DFT results

Bi1 Pd3 Sb2 (No. 63), Sb-121 Moessbauer spectrometry by r2SCAN meta-GGA -> Sb isomer shift δ (vs. InSb) -0.60 mm/s, e²qQ for Sb -1.39 mm/s, zz component of the Sb electric-field-gradient tensor in its principal axis system 3.17 ×10²¹ V/m², ηQ(Sb) 0.36
lanthanum orthoantimonate (LaSbO4) (No. 14), Sb-121 Moessbauer spectrometry by r2SCAN meta-GGA -> Sb isomer shift δ (vs. InSb) 8.09 mm/s, e²qQ for Sb -3.19 mm/s, zz component of the Sb electric-field-gradient tensor in its principal axis system 7.28 ×10²¹ V/m², ηQ(Sb) 0.06
Au2 Sb1 Se1 (No. 166), Sb-121 Moessbauer spectrometry by r2SCAN meta-GGA -> Sb isomer shift δ (vs. InSb) -1.88 mm/s, e²qQ for Sb 2.75 mm/s, zz component of the Sb electric-field-gradient tensor in its principal axis system -6.28 ×10²¹ V/m², ηQ(Sb) 0.00
indium monoantimonide (InSb) (No. 136), Sb-121 Moessbauer spectrometry by r2SCAN+rVV10 -> Sb isomer shift δ (vs. InSb) 0.37 mm/s, e²qQ for Sb -0.26 mm/s, zz component of the Sb electric-field-gradient tensor in its principal axis system 0.59 ×10²¹ V/m², ηQ(Sb) 0.14